When a neutral C atom on Si's site in clean Si(001)-2×1, strained by −1.5% in its plane (slab area 2.29 nm² per cell) is calculated with RPBE//r²SCAN+rVV10 (remark: r2SCAN+rVV10 missed its lab check), the segregation energy from the ninth atomic layer to the top atomic layer (negative if favourable) is -0.60 eV, the segregation energy from the ninth atomic layer to the second atomic layer (negative if favourable) is -0.23 eV, the segregation energy from the ninth atomic layer to the third atomic layer (between the dimer rows) (negative if favourable) is 0.32 eV, the segregation energy from the ninth atomic layer to the third atomic layer (under a dimer row) (negative if favourable) is -0.68 eV, the segregation energy from the ninth atomic layer to the fourth atomic layer (between the dimer rows) (negative if favourable) is 0.24 eV and the segregation energy from the ninth atomic layer to the fourth atomic layer (under a dimer row) (negative if favourable) is -0.59 eV.